Simulation summary

1. Zr₃TiNb₂N₆ (space group P1), neutral O at an interstitial site, supercell size: 24 atoms: BLYP density of states within about 0.4 eV of the Fermi level 0.332 states/eV per atom
2. fcc Fe (space group Fm-3m): BEEF-vdW density of states within about 0.4 eV of the Fermi level 1.172 states/eV per atom, spin polarisation near the Fermi level -66.74 %, largest spin moment on one atom 2.635 μB [experiment: ordered moment = 0.7 μB (γ (fcc), for Fe, approximate, metastable γ-Fe at low temperature)]
3. Nb₄WCr₃N₄ (space group Amm2), neutral Nb vacancy (site 2 of 3), supercell size: 24 atoms: HSE density of states within about 0.4 eV of the Fermi level 0.281 states/eV per atom
4. PdNi₅ (space group P3̄m1), Pt atom occupying a Ni lattice site (site 3 of 3), Pt doping level: 5%: GGA-PBEsol density of states within about 0.4 eV of the Fermi level 1.491 states/eV per atom, spin polarisation near the Fermi level -63.53 %, net spin moment of the cell 14.08 μB, largest spin moment on one atom 0.755 μB
5. La2SnSe5 (space group Pbam): r²SCAN density of states within about 0.4 eV of the Fermi level 0.132 states/eV per atom
6. MgHfAl₂ (space group P4/mmm): GGA-PBEsol density of states within about 0.4 eV of the Fermi level 0.341 states/eV per atom
7. Sc₄RuPd₃ (space group P4/mmm), Ni atom occupying a Ru lattice site, 1/4 substitution: GGA-PBEsol density of states within about 0.4 eV of the Fermi level 0.605 states/eV per atom
8. Hf₂NbWC₃ (space group P1̄): GGA-PBEsol density of states within about 0.4 eV of the Fermi level 0.353 states/eV per atom, energy of mixing from Hf2W2C3 and Hf2Nb2C3 in the C2/m structure -4.278 meV/atom
9. Nb₂Si₃C₅ (space group P3m1), Sb atom occupying a Si lattice site (site 3 of 3), Sb doping level: 16.7%: GGA-PBEsol density of states within about 0.4 eV of the Fermi level 0.285 states/eV per atom
10. A15 Mo₃Ir, Pb atom occupying an Ir lattice site, Pb doping level: 25%: rev-vdW-DF2 density of states within about 0.4 eV of the Fermi level 0.920 states/eV per atom
11. MgAu₅As (space group P4/mmm): HSE density of states within about 0.4 eV of the Fermi level 0.327 states/eV per atom
12. Au₂Ag (space group Pnma): r²SCAN density of states within about 0.4 eV of the Fermi level 0.259 states/eV per atom
13. Ti₅Nb₅Mo₂ (space group C2/m), vanadium atom occupying a Nb lattice site (next to 2 Mo, 4 Nb and 8 Ti), V doping level: 20%: WC density of states within about 0.4 eV of the Fermi level 1.457 states/eV per atom
14. BaPtZn₄ (space group Pmma): r²SCAN density of states within about 0.4 eV of the Fermi level 0.447 states/eV per atom
15. VPd₃Au₁₂ (space group P4/mmm), neutral interstitial vanadium, supercell size: 32 atoms: r2SCAN+D3(BJ) (remark: doubtful: the average over energy may be far from the value at the Fermi level itself, and can even change the other way) density of states within about 0.4 eV of the Fermi level 0.396 states/eV per atom
16. Fr₂WOCl₅ (space group I4mm), F atom occupying an O lattice site, 1/4 substitution: GGA-PBEsol (remark: doubtful: the cell isn't fully relaxed) density of states within about 0.4 eV of the Fermi level 0.445 states/eV per atom